DFT results

We ran harmonic transition-state theory on rev-vdW-DF2 on SiH$_3$CH$_3$* → CH$_3$* + SiH$_3$* on the Si-terminated ZrSi$_2$(021) surface (c < a < b) (remark: this method missed its lab check on barriers) and found that its log10 k$_{fwd}$ (s⁻¹) at 200 °C is 1.0, its log10 k$_{fwd}$ (s⁻¹) at 300 °C is 2.8, its log10 k$_{fwd}$ (s⁻¹) at 400 °C is 4.1, its log10 of the reverse reaction rate per site in s⁻¹ at unit coverages and 300 °C is -7.4 and its base-10 logarithm of the reactive sticking coefficient at 300 °C is -8.9.
When surface-bound Al(CH$_3$) on the mixed Al/Co-terminated (110) plane of CoAl (cell cross-section 0.91 nm^2) is calculated with RPBE//rev-vdW-DF2 (remark: not checked against measurements; the program warned about an electronic state), the mean energy of formation per adsorbate from Al(s), CH$_4$(g) and H$_2$(g) at 5.5 per nm² is -0.59 eV.
We ran HSE06 on the vacancy-P pair (V$_\text{As}$–P$_\text{As}$) in GaAs (ground-state configuration along the migration path) (remark: a rival form or path lies close; the same calculation in r2SCAN missed its lab check) and found that its lowest eigenvalue of the elastic dipole tensor in charge state +1, with the Fermi level at the VBM (positive for lattice expansion) is -12.3 eV, its elastic dipole P$_{mid}$ (intermediate eigenvalue, positive for outward expansion of the crystal), charge +1, E$_F$ = VBM is -3.2 eV and its P$_{max}$(q = +1, E$_F$ = E$_{VBM}$), largest eigenvalue of the elastic dipole tensor (positive = expansion) is -0.7 eV.
When the reaction PH2* → PH* + H* (decomposition of an adsorbed fragment; the group's H moves to a surface Si atom that is two bonds from its site) at two neighbouring top atoms (Si-PH2 and bare Si) on otherwise H-covered 4H-SiC(0001) (periodic surface cell, 0.98 nm²) is calculated with transition-state theory on r2SCAN+rVV10 (remark: this method missed its lab check on barriers), the log10 k (k in s⁻¹) at 1100 °C is 11.6, the log10 k (k in s⁻¹) at 1350 °C is 11.8 and the log10 k (k in s⁻¹) at 1600 °C is 11.9.
When the fourth transition state in the aqueous cleavage of the Ge-O bond of Ge(OH)2F-OGe(OH)3 (a cluster model of GeO2) by HF (3 further explicit waters, etchant at 1 mol/L, associative path; at this point: H transfer) is calculated with ωB97M-V/SMD//B3LYP-D4, the WBI(Ge–O_leaving) is 0.63, the central Ge atomic charge (IAO) is 1.78 e and the IAO charge on the leaving O is -0.95 e.
We ran HSE06 on an interstitial Ti atom in CaF$_2$ (Fm$\bar{3}$m) (chemical potentials referenced to the elemental phases) (remark: a lower state may be missing; a hybrid suits this metal reservoir poorly; not checked against measurements) and found that its defect formation energy with E$_F$ halfway between the VBM and CBM is -0.51 eV, its favored charge state for the Fermi level at the gap center is 2 e, its E$_f$(q = +2, E$_F$ = E$_{VBM}$) is -9.96 eV, its E$_f$(q = +1, E$_F$ = E$_{VBM}$) is -2.12 eV and its E$_f$(q = 0, E$_F$ = E$_{VBM}$) is 6.82 eV.
When Rh-site Cl at the coincidence interface of RhAl(110) on O-terminated α-quartz SiO₂(0001) (1 solute per 1.25 nm², 10:6 surface unit cell match, twist angle 0°, SiO₂ strain 0.9% and -1.1%) is calculated with r²SCAN (remark: not checked against measurements; an idealized interface, with no sites tried inside the SiO2; the partner has distorted; a lower, rearranged form isn't counted; the conductor would break within itself first; the fracture surfaces are metastable; the bare oxygen-rich face may have a lower form), the ΔE$_{FS}$ of a substitutional solute, bulk RhAl site to RhAl fracture surface (negative if bound) is -5.69 eV.
We ran HSE06-D3//r2SCAN+rVV10 on RuO$_4$* on diamond(100)-2×1 with singly H-terminated dimer atoms (molecular adsorbate, areal density 0.99 nm⁻²) (remark: not checked against measurements; the gap nearly closes, so it's sensitive to the cell and method) and found that its adsorption energy (negative if bound) is -0.35 eV.
When the reaction C11H19O2* + H2O → Hthd + OH* at a full inhibitor layer of 2,2,6,6-tetramethyl-3,5-heptanedione (enol) (bound by Hthd → C11H19O2* + ½ H2; 1.3 per nm²) on bare W(110) (1.48 nm² cell) is calculated with optB88-vdW//r2SCAN+rVV10 (remark: r2SCAN+rVV10 missed its lab check on layers' densities and losses), the reaction energy with the products still adsorbed, referenced to the separated reactants is -0.10 eV, the ΔE$_r$ for non-interacting reactants going to non-interacting products is 2.39 eV, the energy of the separated products relative to the separated reactants, with surface annealing is 2.12 eV and the desorption energy E$_{des}$ of the gas-phase product is 2.48 eV.
When an isolated pair of neutral Sb and Bi atoms (lowest electronic state found, head-on collision, by centre-of-mass energy) is calculated with scalar-relativistic MP2 (remark: not checked against measurements), the distance of closest approach at 300 eV is 1.051 Å.
We ran r²SCAN on interstitial Si in α-quartz SiO$_2$ (N↑ − N↓ equivalent to 0 μB at q = +4 and 1 μB at q = +3, higher-lying local minimum at q = +3) (remark: one charge is never the lowest (negative U); an unsure charge correction; the carrier changes its orbital on the way; one vibration describes it poorly; from an extrapolated curve; such barriers missed their lab check, and real ones can be far lower) and found that its Marcus activation energy for electron capture by the defect in charge state +4 is 0.13 eV and its Marcus barrier height for hole trapping at the defect with charge +3 is 0.08 eV.
We ran r2SCAN + transition-state theory with r2SCAN vibrations on Ni$_2$Si (Pnma) (0.2 at.% Si-rich) (remark: this method missed its lab check on diffusion in compounds; a lower path may exist) and found that its local Arrhenius slope −k$_B$ ∂ln D/∂(1/T) at 300 °C for net-transport, non-tracer D of whole formula units along b is 1.02 eV, its log10[D$_f$.u. (cm² s⁻¹)] for net mass transport, not tracer diffusion, at 100 °C, ∥ b is -22.1, its log10[D$_f$.u. (cm² s⁻¹)] for net mass transport, not tracer diffusion, at 300 °C, ∥ b is -16.7, its log10[D$_f$.u. (cm² s⁻¹)] for net mass transport, not tracer diffusion, at 400 °C, ∥ b is -15.4, its pre-exponential factor of the net-transport (non-tracer) diffusion coefficient of whole formula units along the b axis is 2e-08 cm²/s and its b-axis activation volume for net diffusive transport of whole formula units (not tracer diffusion) is -0.82 atomic volumes.
We ran HSE06 on r2SCAN geometries on a Ga atom (neighbours O at 1.82, 1.83, 1.88 and 2.01 Å; nearest metal In at 2.85 Å; 3.61 Å from the defect) at an O vacancy holding one H (charge 0; as H on metal; the missing O was bonded to 3 Ga; nearest metals Ga at 1.7 Å, Ga at 1.9 Å, Ga at 2.2 Å, In at 3.1 Å and Ga at 3.4 Å) in amorphous In-Ga oxide (In:Ga = 1:5) (remark: a learned potential made the glass; this form is never the stable one in HSE06) and found that its s-orbital spin population in the atom's PAW sphere is 0.008 electrons, its n$_p$↑ − n$_p$↓ within the atomic PAW sphere is 0.006 electrons and its l = 2 spin population in the atom's PAW augmentation sphere is 0.005 electrons.
When gaseous SeMeCl (name: chloro(methyl)selenium) is calculated with ωB97M-V//ωB97X-D3(BJ), the weight of Se-centered 4p orbitals in the vertical-ionization hole orbital is 80 %, the weight of Cl-centered 3p orbitals in the vertical-ionization hole orbital is 16 % and the root-mean-square radius of the orbital emptied on vertical ionisation is 1.6 Å.
We ran rev-vdW-DF2 on AlH(hfac) adsorbed on Al-terminated θ-CuAl2(001) (hfac: hexafluoroacetylacetonate) and found that its d$_{max}$(C-C) within the adsorbate is 1.52 Å and its longest carbon-fluorine bond length in the adsorbate is 1.36 Å.
When the aqueous conversion of [Fe(H3SiO4)2(H2O)4]⁺ (octahedral, sextet, ligand bound by 2 O, protonated at O ×6) to [Fe(H3SiO4)2(H2O)3]⁺ (trigonal bipyramidal, sextet, ligand bound by 2 O, protonated at O ×6) (balanced by liquid water; ligand, in any protonation state: silicate) is calculated with PBE0-D3(BJ)/SMD//B3LYP-D4 with no outer waters (remark: not checked against measurements), the standard ΔG at 25 °C is 0.2 kJ/mol.
We ran r2SCAN+rVV10//rev-vdW-DF2 on Ru(chd) adsorbed on Ru(0001) (chd: 1,3-cyclohexadiene) (remark: the same calculation in rev-vdW-DF2 missed its lab check) and found that its ΔE$_f$ (vs. Ru(s), CH$_4$(g), H$_2$(g)) is 6.12 eV.
When the etch step (*Si)SiF3 + HF(g) + H2O(g) → *SiH + H2O(g) + SiF4(g) (HF breaking the last Si-Si back bond, with H2O as the proton's relay) on Si(111), with one H on each top Si atom (1.15 nm² cell) is calculated with transition-state theory on r2SCAN+rVV10 (remark: this method missed its lab check on barriers; a lower path may exist), the log10 of the forward rate constant (s⁻¹) at 25 °C, starting from the adsorbed reactant is -12.9, the log10 of the forward rate constant (s⁻¹) at 250 °C, starting from the adsorbed reactant is -2.8 and the log10 of the forward rate constant (s⁻¹) at 600 °C, starting from the adsorbed reactant is 2.4.
When CHCHCCCHCH* → CHCHCCCH* + CH* on Si-terminated IrSi(011) (b < a < c) is calculated with rev-vdW-DF2 (remark: not checked against measurements), the reaction energy at infinite separation of the adsorbed species is 1.21 eV.
When rutile TiO$_2$ with 2 Ti replaced by Ta and 2 O by N in a supercell of 8 formula units (configuration: lowest energy found, geometry: stress-free, space group: P1, axes: ideal rutile with a ≤ b, single domain, 0 K, fixed strain) is calculated with LDA (remark: the same calculation in r2SCAN+rVV10 missed its lab check; undoped rutile TiO2 comes out much too soft), the mean static relative permittivity is 137, the static dielectric constant ε$_0$ in the a direction is 135, the static κ along the b axis is 140 and the static k value in the c direction is 136.
When an O-for-P substitution in InP (M$_{tot}$ = 0 μ_B at q = +1, M$_{tot}$ = 1 μ_B at q = 0) is calculated with HISS + one-dimensional multiphonon theory with HSE06 coupling (remark: such values missed their lab check badly, and real capture can be far faster), the direct NMP electron capture cross section, 300 K, charge state +1 is 4.8e-14 cm².
When BaPtAs2 (Cmcm) (r2SCAN structure, axes c < a < b) is calculated with PBEsol + Boltzmann transport with a constant relaxation time (remark: the same calculation in r2SCAN missed its lab check on Hall coefficients for a constant mean free path; so anisotropic that a polycrystal's value can lie far from the mean), the ordinary Hall effect (OHE) coefficient in a weak a-axis magnetic field at 295 K (negative for electrons) is -4.40 ×10⁻¹⁰ m³/C, the initial slope dρ_H/dB of the ordinary Hall resistivity for B ∥ b at 295 K (negative if electron-like) is 0.477 ×10⁻¹⁰ m³/C, the ordinary weak-field Hall coefficient at 295 K with the field along the c axis (negative for electron-like carriers) is 6.17 ×10⁻¹⁰ m³/C and the direction-averaged initial slope dρ_H/dB of the ordinary Hall resistivity at 295 K (negative if electron-like) is 0.749 ×10⁻¹⁰ m³/C.
When an interstitial P atom in WSi$_2$ (I4/mmm) is calculated with r2SCAN + defect scattering theory (remark: not checked against measurements; only the initial slope, as a whole at.% may add far less; may not be converged with the cell's size; a host atom left its site as it relaxed), the Tr(Δρ$_0$)/(3c) (c → 0) is 84.2 μΩ cm per at.%, the residual resistivity increase per at.% of defects along [100], dilute limit is 81.3 μΩ cm per at.% and the residual resistivity increase per at.% of defects along [001], dilute limit is 89.9 μΩ cm per at.%.
We ran LDA on the 16-formula-unit anatase TiO$_2$ cell containing 1 Y_Ti and 1 F_O (stress-free Pm cell, most stable ordering found, in the frame of the ideal anatase cell with a ≤ b) (remark: not checked against measurements; its symmetry isn't settled; includes local shifts around the defects) and found that its mean Ti polar displacement along the a axis is 0.000 Å, its average Ti polar off-centering along b is 0.004 Å and its mean Ti polar displacement ⟨u$_c$⟩ is 0.023 Å.
We ran rev-vdW-DF2//r2SCAN+rVV10 on the reaction Ru(EtCp)2 → C14H17Ru* + H* (by C-H scission, on the surface's metal atoms; Ru(EtCp)2 = bis(ethylcyclopentadienyl)ruthenium) at a full inhibitor layer of bis(dimethylamino)dimethylsilane (bound by SiMe2(NMe2)2 → SiC4H12N* + C2H6N*; 1.1 per nm²) on pristine TiN(100) (simulation cell cross-section 1.78 nm²) (remark: not checked against measurements; from a constrained structure, not a true saddle) and found that its ΔE$_{TS}$ (vs. separated reactants) is 1.08 eV, its energy barrier with respect to the adsorbed state is 1.73 eV and its inhibitor-induced shift in transition-state energy (inhibited minus uninhibited surface, each at its best site) is 0.60 eV.
We ran LC-ωPBE-D3(BJ)/SMD//B3LYP-D4 on the NH$_3$-assisted Si-O hydrolysis step in aqueous etching of SiO$_2$ (modeled by the Si(OH)$_2$F-OSiH$_3$ cluster) (3 additional explicit water molecules, 1 M etchant, associative mechanism) (remark: this method missed its lab check; the change with temperature is unreliable) and found that its log10 of the reaction rate per bond in 1/s from the Eyring equation at 80 °C with 1 M etchant is 4.4.
When the gas-phase ligand exchange Si(CH3)3(N(CH3)2) + AlH3 → SiH(CH3)3 + AlH2(N(CH3)2) is calculated with ωB97X-D3(BJ), the Δ$_r$S(298 K, 1 bar) is 5.4 J/(mol K) and the ZPE correction to ΔH$_{rxn}$ is 8.1 kJ/mol.
When the gas-phase dissociative ionization e⁻ + SiH(vinyl) → SiH⁺ + C2H3 + 2 e⁻ is calculated with B2GP-PLYP-D3(BJ)//ωB97X-D3(BJ) (remark: not checked against measurements), the thermodynamic threshold energy at 0 K is 11.46 eV.
When a freestanding 1.32-nm-diameter nanowire oriented along the [010] direction of TiSi$_2$ (Fddd) (a shortest and c longest, Ti$_{27}$Si$_{54}$ per period, 81 atoms in total, 300 K, current parallel to the wire) is calculated with RPBE on rescaled r2SCAN geometries (remark: not checked against measurements; partly reconstructed from the ideal cut; the k-mesh may miscount a channel), the ballistic conductance at E − E$_F$ = -0.2 eV is 4.35 G₀, the ballistic conductance at E − E$_F$ = -0.1 eV is 4.44 G₀, the ballistic conductance at E − E$_F$ = +0.1 eV is 5.80 G₀ and the ballistic conductance at E − E$_F$ = +0.2 eV is 5.35 G₀.
When BaIr$_2$In$_9$ (P6/mmm) (at the r2SCAN equilibrium geometry) is calculated with LAK, the G/A (ballistic) across (0001) is 0.201 ×10¹⁵ S/m², the G/A (ballistic) across (10$\bar{1}$0) is 0.158 ×10¹⁵ S/m², the G/A (ballistic) across (11$\bar{2}$0) is 0.159 ×10¹⁵ S/m² and the G/A (ballistic) across (10$\bar{1}$1) is 0.192 ×10¹⁵ S/m².
We ran ωB97X-D3(BJ) on gaseous IrH(SiHCl2)(acac)(CO) (acac: acetylacetonate) and found that its dipole moment is 5.30 D.
When SiHCH₃* → SiCH₃* + H* on the Si-terminated NiSi₂(111) surface is calculated with rev-vdW-DF2 (remark: this method missed its lab check), the forward activation barrier from the adsorbed reactant is 0.41 eV.